{"formula": "pair of neutral Ba and Hf atoms in vacuum", "case": "lowest electronic state found, interaction energy divided by the bare nuclear Coulomb repulsion", "xc": "scalar-relativistic r2SCAN", "remark": "not checked against measurements; lacks spin-orbit coupling, which matters here", "screening function (1.8 Å apart)": 0.000360, "screening function (2 Å apart)": 0.000159, "screening function (2.2 Å apart)": 4.46e-05, "screening function (2.4 Å apart)": -1.52e-05, "screening function (2.6 Å apart)": -4.69e-05}
{"formula": "bare W(110) versus amorphous Si3N4 with 4.3 NH2 and 4.3 NH per nm²", "case": "initial uptake of MoCl5 after the inhibitor 2,2,6,6-tetramethyl-3,5-heptanedione (enol) (100 Pa; a layer with a one-molecule gap in each cell wherever it stays), precursor at 10 Pa", "xc": "transition-state theory on r2SCAN+rVV10 (no better than guessing on published processes)", "remark": "this method missed its lab check on sticking probabilities; first steps on ideal surfaces, not a film's selectivity; one patch of a glass that a learned potential made; the slab has a lower form; this approach missed its lab check on selectivity; uptake on Si3N4 may be too high; uptake on W(110) may be too high", "log10 of the uptake rate on W(110) over that on Si3N4 (250 °C)": 0.0, "log10 of the uptake rate on W(110) over that on Si3N4 (400 °C)": 0.1, "log10 of the uptake rate on W(110) over that on Si3N4 (550 °C)": 0.5}
{"formula": "(111)-oriented Al₃Sc with Al(N(CH₃)₂)2Cl adsorbed on its Al/Sc-terminated surface", "xc": "detailed balance with unit sticking on optB88-vdW//rev-vdW-DF2", "remark": "the same calculation in rev-vdW-DF2 missed its lab check on binding energies", "log10 of the desorption rate constant in s⁻¹ (200 °C)": -3.5, "log10 of the desorption rate constant in s⁻¹ (300 °C)": 0.5, "log10 of the desorption rate constant in s⁻¹ (400 °C)": 3.2}
{"formula": "oxygen vacancy in amorphous In–Ga–Zn–O (In:Ga:Zn = 1:1:2)", "case": "E_F at CBM, ½O₂ as reference state, 162-atom structure no. 7", "xc": "r2SCAN", "remark": "a learned potential made the glass; not checked against measurements; corrected for the glass's own relaxation", "lowest formation energy plus long-range migration barrier (charge +2) [eV]": 3.62}
{"formula": "superlattice built from repeated rutile TiO₂/HfO₂ (001) bilayers", "case": "7 and 1 cation planes in turn, stress-free, space group Pmna, the ideal rutile cell's axes a ≤ b", "xc": "LDA", "remark": "not checked against measurements", "lattice constant a [Å]": 4.585, "lattice constant b [Å]": 4.585, "lattice constant c [Å]": 2.956, "volume per formula unit [Å³]": 31.08, "largest deviation of a cell angle from 90° [degrees]": 0.4}
{"formula": "a-InGaO (In:Ga = 3:1)", "case": "O atom (bonded to 2 In and 2 Ga; 2.89 Å from the defect) at an O vacancy (charge +2; the missing O was bonded to 3 In; nearest metals In at 2.3 Å, In at 2.4 Å, In at 2.5 Å, In at 2.8 Å and Ga at 3.7 Å)", "xc": "HSE06 on r2SCAN geometries", "remark": "such values missed their lab check; a learned potential made the glass", "quadrupole coupling C_Q of ¹⁷O [MHz]": 3.29}
{"formula": "pair of neutral Ta and Os atoms in vacuum", "case": "lowest state found, impact parameter b = 0, vs. E_cm", "xc": "scalar-relativistic ωB97M-V", "remark": "not checked against measurements; lacks spin-orbit coupling, which matters here", "distance of closest approach (at 1 eV) [Å]": 1.696, "distance of closest approach (at 3 eV) [Å]": 1.653, "distance of closest approach (at 10 eV) [Å]": 1.550, "distance of closest approach (at 30 eV) [Å]": 1.400, "distance of closest approach (at 100 eV) [Å]": 1.189}
{"formula": "substrate-free ZrO₂ film 6 cation layers thick, cut parallel to the (010) plane of the monoclinic P21/c crystal", "case": "1 O_ads (peroxide)/27 Å² on each face", "xc": "HSE06 on r2SCAN+rVV10 geometries", "remark": "this method missed its lab check; the k-mesh can miss a band edge", "ionisation energy (from the bulk band edge, mean of both faces) [eV]": 8.85}
{"formula": "Ru(EtCp)2 adsorbed on amorphous SiO2 with 2.1 OSiMe3 and 2.1 OH per nm²", "case": "molecular adsorption, coverage 0.69 nm⁻²", "xc": "r2SCAN+rVV10", "remark": "one small patch, and a learned potential made the glass", "net Bader charge on the adsorbate [e]": 0.06, "vacuum level shift on adsorption [eV]": -0.25}
{"formula": "cyclo-CH₂CHCHCHCH₂CHCHCH adsorption structure on Rh(111)", "xc": "optB88-vdW//rev-vdW-DF2", "remark": "the same calculation in rev-vdW-DF2 missed its lab check", "formation energy (against CH4(g) and H2(g)) [eV]": 6.20}
{"formula": "the gas-phase dissociative electron attachment e⁻ + SiH3(NHMe) → SiH3⁻ + NHMe", "xc": "B2GP-PLYP-D3(BJ)//ωB97X-D3(BJ)", "remark": "not checked against measurements", "thermochemical threshold energy at 0 K [eV]": 2.80}
{"formula": "gas-phase electron-impact dissociative ionization e + MoClI → MoCl⁺ + I + 2e", "xc": "r2SCAN-D4//ωB97X-D3(BJ)", "remark": "not checked against measurements; includes a large, rough spin-orbit shift", "thermochemical threshold energy at 0 K [eV]": 10.99}
{"formula": "adsorbed H atom on CO-precovered Mo(110), CO precoverage 12.5 × 10¹⁴ cm⁻²", "case": "slab area 1.12 × 10⁻¹⁴ cm² per cell", "xc": "RPBE//rev-vdW-DF2", "remark": "the same calculation in rev-vdW-DF2 missed its lab check on clean surfaces", "formation energy (against H2(g)) [eV]": 0.02, "change in adsorption energy from the clean surface (positive if weaker) [eV]": 0.60}
{"formula": "gas-phase ion-pair formation e⁻ + CF3CF=CH2 → CF3CFCH⁺ (rearranged) + H⁻ + e⁻", "case": "parent molecule: 2,3,3,3-tetrafluoropropene", "xc": "CCSD(T)//ωB97X-D3(BJ)", "remark": "not checked against measurements", "thermochemical threshold energy at 0 K [eV]": 12.17}
{"formula": "a-InGaZnO (In:Ga:Zn = 2:1:1)", "case": "In atom (bonded to 5 O at 2.07 to 2.40 Å), quenched, defect-free, sample ID 1", "xc": "HSE06 on r2SCAN geometries", "remark": "such values missed their lab check, which had only other elements; a learned potential made the glass", "quadrupole coupling C_Q of ¹¹⁵In [MHz]": 182}
{"formula": "Mo3Al", "sg": "Pm-3n", "case": "H trapped at a vacancy of Mo, H next to 3 Mo and 1 Al, including the vacancy's formation, H taken from H2 gas, removed Mo referred to the pure element", "xc": "PBEsol on rescaled r2SCAN geometries", "remark": "not checked against measurements", "solution energy (without zero-point energy) [eV]": 2.81, "solution energy (with zero-point energy from r2SCAN) [eV]": 2.87}